Calculated properties

Compound; Space group; System; Functional; Remark; Result
silicon-assisted abstraction IrF6* + Si* → IrF5* + SiF* on Ir(211) precovered with 3.7 Si per nm²; -; in-plane cell area 1.09 nm²; optB88-vdW//rev-vdW-DF2; "the same calculation in rev-vdW-DF2 missed its lab check on clean surfaces' barriers; only an estimate, as no saddle converged; the clean surface's value is doubtful; it binds differently on the clean surface"; coverage-induced shift of the transition-state energy from its clean-surface value, both relative to the gas phase 0.12 eV
monoclinic zirconium oxide; -; Ta replacing Zr adjacent to Y replacing Zr, charge -1, spin 1/2, about C1 symmetry, nucleus: O with 3 Zr at 2.12 to 2.30 Å and 1 Ta at 2.19 Å, 2.19 Å from the atom with the most spin; r²SCAN on HSE06 geometries; in a test radical the isotropic part was over 25% off the all-electron value; "Fermi contact hyperfine coupling a_iso of ¹⁷O -2.89 MHz; anisotropic ¹⁷O hyperfine coupling constant b (A∥ = a + 2b) -3.40 MHz"
α-Al2O3; R-3c; Ga on Al's site next to interstitial H, net spin 0 μB at charge +1 and 1 μB at charge 0, in a metastable form at charge +1; DFT-HSE06; "one charge is never the lowest (negative U); from an extrapolated curve; such values missed their lab check"; Franck–Condon relaxation energy in charge state 0 after a vertical transition from charge state +1 4.10 eV
gaseous SnMe3(NHtBu); -; name: (tert-butylamido)trimethyltin; G0W0@ωB97X-D3(BJ)//ωB97X-D3(BJ); not checked against measurements; "binding energy of occupied level 8, counted from the highest, with levels of like energy grouped 14.1 eV; binding energy of occupied level 9, counted from the highest, with levels of like energy grouped 14.7 eV; binding energy of occupied level 10, counted from the highest, with levels of like energy grouped 15.1 eV; binding energy of occupied level 11, counted from the highest, with levels of like energy grouped 15.8 eV; binding energy of occupied level 12, counted from the highest, with levels of like energy grouped 18.1 eV; binding energy of occupied level 13, counted from the highest, with levels of like energy grouped 22.0 eV"
bare Al(111); -; "surface Al atom (bonded to 7 Al, and to N of the adsorbate; level with the adsorbate-free surface's top heavy atom) beside the adsorbed product of the step N2H4 → NHNH2* + H* (N2H4 dissociates at a bond to H), coverage 0.91 per nm²"; r²SCAN ΔSCF on r²SCAN+rVV10 geometries; "its lab check passed, but had no case like this; the product may have lower forms"; "Al 2p3/2 BE (vs. EF, one-point calibration to experiment) 72.92 eV; aluminum 2p3/2 core-electron binding energy shift (ΔCEBE) from the same level in the substrate 0.27 eV; initial-state contribution to the substrate-referenced aluminum 2p3/2 binding-energy shift 0.24 eV; final-state component of the Al 2p3/2 CLS (referenced to the substrate line) 0.03 eV"
the gas-phase protolysis Rh(CH3O)2Cl + CH3OH → Rh(CH3O)3 + HCl; -; -; transition-state theory with Eckart tunneling on PW6B95-D3(BJ)//ωB97X-D3(BJ); the same calculation in ωB97M-V missed its lab check on rates; "log₁₀ of the second-order rate constant (cm³ molecule⁻¹ s⁻¹) in the infinite-pressure limit at 100 °C -22.2; log₁₀ of the second-order rate constant (cm³ molecule⁻¹ s⁻¹) in the infinite-pressure limit at 200 °C -20.6; log₁₀ of the second-order rate constant (cm³ molecule⁻¹ s⁻¹) in the infinite-pressure limit at 300 °C -19.5; log₁₀ of the second-order rate constant (cm³ molecule⁻¹ s⁻¹) in the infinite-pressure limit at 400 °C -18.6"
bixbyite scandium(III) oxide; -; W in an interstitial position; DFT-HSE06; "a lower state may be missing; spin-orbit coupling matters here, and is left out; less sure for a partly filled d or f shell; the host's gap may be too narrow; this method missed its lab check"; "(5+/4+) transition level above the valence band 1.97 eV; (5+/4+) transition level below the conduction band 3.75 eV; (4+/3+) transition level above the valence band 2.35 eV; (4+/3+) transition level below the conduction band 3.36 eV; (+/0) donor level above the valence band 4.39 eV; (+/0) donor level below the conduction band 1.32 eV"
low-cristobalite SiO2 (101) facet terminated by single silanols at 4.9/nm²; -; "C atom (in a molecule with no bond to the surface; bonded to 2 H, N and C; one of 4 alike) of intact adsorbed Zr(NEtMe)4, coverage 0.61 × 10¹⁴ cm⁻²"; r²SCAN+rVV10; at best metastable, as a reacted form is lower; "C-H bond length (min) 1.09 Å; maximum C–H bond length 1.10 Å; C–N bond length 1.45 Å; interatomic distance between bonded C atoms 1.53 Å; height relative to the topmost heavy atom of the surface before adsorption 3.8 Å"
Cl-Si(111) surface; -; "reaction SiH4(g) + Cl* → SiH3* + HCl(g) (exchange with a surface group; the two bonds swap partners) at a surface Si atom, in-plane supercell area of 1.15 nm²"; transition-state theory on HSE06-D3(BJ)//r²SCAN+rVV10 with a ωB97M-V cluster correction; "not checked against measurements; a lower path may exist"; "decadic logarithm of the rate of passage over the barrier (s⁻¹ per empty site) starting from gas at 1 Torr and 400 °C -28.5; decadic logarithm of the rate of passage over the barrier (s⁻¹ per empty site) starting from gas at 1 Torr and 600 °C -21.2; decadic logarithm of the rate of passage over the barrier (s⁻¹ per empty site) starting from gas at 1 Torr and 800 °C -16.6; decadic logarithm of the rate of passage over the barrier (s⁻¹ per empty site) starting from gas at 1 Torr and 1000 °C -13.3"
hydroxylated monoclinic HfO2(-111), with 2.3 terminal OH and 2.3 bridging OH per nm²; -; "reaction O-H* + O-GaMe2* → (O)2GaMe* + CH4 (later ligand exchange; following O-H* + GaMe3 → O-GaMe2* + CH4; the grafted Ga is bonded to one O and one OH of the surface), in-plane supercell area of 1.31 nm²"; r²SCAN+rVV10; -; "zero-point correction to the reaction barrier -0.13 eV; zero-point correction to ΔE_rxn to the separated products -0.04 eV"
gaseous EtCp; -; name: ethylcyclopentadienyl radical; binary-encounter-Bethe (BEB) theory on Hartree-Fock orbitals with an ωB97M-V threshold; "not checked against measurements; its ionization threshold is unsure"; "total electron-impact ionization cross section Q_ion(10 eV) 0.608 Å²; total electron-impact ionization cross section Q_ion(12 eV) 1.24 Å²"
In-Ga-O in the amorphous phase (In:Ga at. ratio 1:5); -; "O atom (bonded to 2 In and 1 Ga; 3.28 Å from the defect) at an O vacancy (charge 0; the missing O was bonded to 1 In and 2 Ga; nearest metals Ga at 1.3 Å, Ga at 1.8 Å, In at 2.4 Å, Ga at 3.3 Å and Ga at 3.6 Å)"; DFT-r2SCAN; "not checked against measurements; a learned potential made the glass; with the core hole its sign may differ"; "O 1s binding energy shift in the initial-state approximation, relative to the O mean in the pristine film -0.55 eV; initial-state O 1s core-level binding energy shift relative to the same atom in the defect-free structure -0.25 eV"
bare Au(111); -; etch step HCl(g) → Cl (on 3 Au) + H (on 1 Au) (HCl breaking its H-Cl bond), 1.16 nm² cell; transition-state theory on rev-vdW-DF2//r²SCAN+rVV10; not checked against measurements; "log10 of the rate in s⁻¹ at which a free site reacts over the barrier with the gas at 1 Torr, 25 °C -3.6; log10 of the rate in s⁻¹ at which a free site reacts over the barrier with the gas at 1 Torr, 250 °C -0.6; log10 of the rate in s⁻¹ at which a free site reacts over the barrier with the gas at 1 Torr, 600 °C 1.1; common logarithm of the elementary-step rate constant in s⁻¹ at 25 °C, referenced to the adsorbed state 2.3; common logarithm of the elementary-step rate constant in s⁻¹ at 250 °C, referenced to the adsorbed state 6.4"
clean C(100)-(2×1) surface of diamond, with symmetric dimers, after uptake of 4.0 Cl atoms/nm²; -; surface area of 1.01 nm² per cell; r²SCAN+rVV10; r2SCAN+rVV10's magnetism here may be an artefact; "pre-modification mean Bader charge of surface C that becomes bonded to 1 added Cl -0.04 e; final-state mean Bader charge of surface carbon bonded to 1 added Cl 0.15 e; mean d(C–C) of intact back bonds, pre-modification, surface C receiving 1 added Cl 1.469 Å; mean C–C back-bond length after modification, intact back bonds of surface C bonded to 1 added Cl 1.571 Å"
reaction Al(C2H5)* + H* → Al* + C2H6* on Al/Cu-terminated η2-CuAl(001) (axes b < c < a); -; -; RPBE//rev-vdW-DF2; this method puts whole depositions too far uphill; energy change of the surface reaction, each species adsorbed on its own -0.15 eV
tetragonal (P42/nmc) phase of Hf0.5Zr0.5O2 doped with Pr on 6.25% of cation sites, with 1.56% of the O sites vacant for charge compensation; -; relaxed lattice parameters and positions (zero stress), one Hf15Zr15Pr2O63 SQS, no configurational averaging; r²SCAN+rVV10; the tetragonal cell is distorted, and is tetragonal only on average; "effective coordination number of oxygen 3.3; average bond distance of O to its bonded neighbors 2.151 Å"
bare Ge(100) p(2×2) surface with tilted dimers; -; "C atom (bonded to 3 H and N; one of 8 alike) of intact adsorbed Zr(NMe2)4, coverage 0.78 × 10¹⁴ cm⁻²"; PBEsol ΔSCF on r²SCAN+rVV10 geometries; not checked against measurements; ΔBE C 1s vs. isolated Zr(NMe2)4 molecule (C bonded to 3 H and N, 8-atom average) -0.49 eV
one rhenium atom on free-standing monolayer 1H-WSe2 with oxygen in place of one selenium of the upper face; -; -; rev-vdW-DF2 on r²SCAN+rVV10 geometries; "not checked against measurements; a trap on the path costs more to leave; leaving the opening costs more"; "crossing barrier from the upper face to the lower face, with the landed adatom as initial state 0.25 eV; through-sheet diffusion barrier from below, starting at the landing site 1.39 eV"
RuSi; Pm-3m; Ir migration by the vacancy mechanism, on Ru's site, paired with a vacancy of Ru; DFT-r2SCAN; -; "Bader charge of Ir in the lowest-energy configuration -1.58 e; μ(Ir) in the lowest-energy state 0 μB; relaxation volume in the lowest-energy state -4.2 Å³; shortest Ir-Si distance in the lowest-energy state 2.50 Å; shortest Ir-Ru distance in the lowest-energy state 2.90 Å"
gas-phase dissociation VH(vinyl)3 → V(vinyl)3 + H; -; -; CCSD(T)//ωB97X-D3(BJ); "not checked against measurements; some of this molecule's thresholds have a large triples correction"; dissociation energy at 0 K 2.11 eV
Ga-Zn-O in the amorphous phase (Ga:Zn at. ratio 1:1); -; "Ga atom (bonded to 4 O; to 5 O without the defect; 3.58 Å from the defect) at an O vacancy holding one H (charge +1; as H on metal; the missing O was bonded to 1 Ga and 3 Zn; nearest metals Zn at 1.7 Å, Zn at 2.0 Å, Ga at 2.1 Å, Zn at 2.9 Å and Ga at 3.4 Å)"; LAK on r²SCAN geometries; "such values missed their lab check; a learned potential made the glass"; ⁷¹Ga quadrupole coupling constant (C_Q) -21.7 MHz
TS2 (Zr(OH)2F-OZr(OH)3 + H3PO4, Zr–O cleavage, ZrO2 cluster model, aq.); -; "3 further explicit waters, etchant at 1 mol/L, a path on which the metal first binds the new group; at this point: H transfer"; ωB97M-V/SMD//B3LYP-D4; -; "bond order (Wiberg) of the Zr–O linkage to the departing fragment 0.59; IAO atomic charge at the Zr centre 1.78 e; charge of the departing O atom in the intrinsic atomic orbital basis -0.84 e"
In-Zn-O in the amorphous phase (In:Zn at. ratio 1:2); -; "O atom (bonded to 2 In and 1 Zn; 2.58 Å from the defect) at interstitial H (charge -1; as H on metal; nearest metals Zn at 1.7 Å, Zn at 2.0 Å, In at 2.0 Å, In at 2.8 Å and Zn at 3.3 Å)"; LAK on r²SCAN geometries; "such values missed their lab check; a learned potential made the glass; it may ionize in a larger cell; usually not the lowest form at this charge"; electric quadrupole coupling constant C_Q of the O-17 nucleus 3.66 MHz
gas-phase protolysis Ni(CH2CHCH2)Cp + (CH3)2NNH2 → Ni(CH3N(CH3)NH)Cp + CH3CHCH2; -; -; transition-state theory with Eckart tunneling on PBE0-D3(BJ)//ωB97X-D3(BJ); the same calculation in ωB97M-V missed its lab check on rates; "log₁₀ of the second-order rate constant (cm³ molecule⁻¹ s⁻¹) in the infinite-pressure limit at 100 °C -24.2; log₁₀ of the second-order rate constant (cm³ molecule⁻¹ s⁻¹) in the infinite-pressure limit at 200 °C -22.6; log₁₀ of the second-order rate constant (cm³ molecule⁻¹ s⁻¹) in the infinite-pressure limit at 300 °C -21.4; log₁₀ of the second-order rate constant (cm³ molecule⁻¹ s⁻¹) in the infinite-pressure limit at 400 °C -20.6"
H-covered GaN(000-1); -; neutral P atom on N's site, H on three top atoms in four, 1.05 nm² cell; r²SCAN+rVV10; -; "Bader charge of the P atom (in the top atomic layer (a covered site)) -0.24 e; Bader charge of the P atom (in the top atomic layer (a threefold site)) -1.03 e; Bader charge of P in the second subsurface layer -1.13 e; Bader atomic charge of P in the fifth atomic layer from the surface -1.11 e"
the reactant complex of the gas-phase ligand exchange WH2Cp2 + Al(C2H5)3 → WH(C2H5)Cp2 + AlH(C2H5)2; -; singlet; ωB97X-D3(BJ); -; "tungsten–hydrogen distance for the bond that the reaction cleaves 1.70 Å; bond order (Mayer) of the W–H bond broken on going from reactants to products 0.75; aluminum–carbon distance for the bond that the reaction cleaves 1.99 Å; bond order (Mayer) of the Al–C bond broken on going from reactants to products 1.00; W–C distance (bond formed in the reaction) 4.05 Å; Mayer bond order for the tungsten–carbon bond established in the course of the reaction 0.00"
a-Ta2O5 with 4.7 OH/nm²; -; "reaction O-Zr(NEtMe)3* + H2O → O-Zr(NEtMe)2(OH)* + HNEtMe (co-reactant's ligand exchange; following O-H* + Zr(NEtMe)4 → O-Zr(NEtMe)3* + HNEtMe; the grafted Zr is bonded to one O and one OH of the surface), A = 1.27 nm² per surface cell"; ωB97M-V//r²SCAN+rVV10; "not checked against measurements; one patch of a glass that a learned potential made; other bonds change too"; "overall reaction energy, from separated reactants to separated products -0.26 eV; reaction energy to the adsorbed product state, referenced to the separated reactants, before desorption -1.31 eV; energy cost of desorbing the gaseous product from the surface 1.06 eV"
amorphous mixed oxide of indium, gallium and zinc in the atomic proportions 1:3:2; -; "Zn atom (bonded to 4 O; 3.99 Å from the defect) at an O vacancy (charge 0; the missing O was bonded to 1 In, 1 Ga and 2 Zn; nearest metals In at 1.5 Å, Zn at 1.8 Å, Ga at 2.0 Å, Zn at 2.5 Å and Ga at 3.6 Å)"; DFT-r2SCAN; "not checked against measurements; a learned potential made the glass; with the core hole its sign may differ"; "Zn 1s binding energy shift in the initial-state approximation, relative to the Zn mean in the pristine film -0.48 eV; initial-state Zn 1s core-level binding energy shift relative to the same atom in the defect-free structure -0.02 eV"
short-circuited TiN(111)/Al0.67Sc0.33N(0001)/TiN(111) capacitor with a wurtzite film and Ti-terminated electrodes; -; 8 cation planes thick, ordered alloy with zigzag chains of the rarer cation, rock-salt TiN strained to fit the film, abrupt single-domain model, with Sc in place of all the outermost cations at its top interface, polarized toward the top interface; TASK on r²SCAN+rVV10 geometries; "the same calculation in HSE06 missed its lab check; the electrode is strained by up to 5.6%"; "conduction-band offset from the electrode Fermi level (P away from the interface) 0.80 eV; electron injection barrier at the electrode to which the polarization points 1.81 eV; hole injection barrier at the electrode from which the polarization points away 3.14 eV; EF − EV at the interface that the polarisation points towards 2.14 eV"
one magnesium atom on free-standing monolayer 1H-MoTe2 with oxygen in place of one tellurium of the upper face; -; -; HSE06+rVV10 on r²SCAN+rVV10 geometries; not checked against measurements; "crossing barrier from the upper face to the lower face, with the landed adatom as initial state 2.47 eV; through-sheet diffusion barrier from below, starting at the landing site 1.50 eV"
the aqueous cleavage of the Si-H bond of SiH2(SiH3)-H (a cluster model of silicon) by NH2O⁻; -; 3 further explicit waters, etchant at 1 mol/L, associative path; DLPNO-CCSD(T)/CBS//B3LYP-D4 plus ωB97M-V/SMD solvation; this method missed its lab check; "free energy of activation ΔG_act (25 °C, max. rise from reactants or any prior minimum) 78.0 kJ mol⁻¹; log10 of the Eyring rate constant per bond (s⁻¹) at 25 °C and 1 M etchant -0.9"
reactant complex of the gas-phase ligand exchange Hf(N(CH3)2)4 + Zn(C2H5)2 → Hf(N(CH3)2)3(C2H5) + Zn(N(CH3)2)(C2H5); -; spin-zero state; ωB97M-V//ωB97X-D3(BJ); not checked against measurements; ΔH(298 K) relative to separated reactants -45.0 kJ mol⁻¹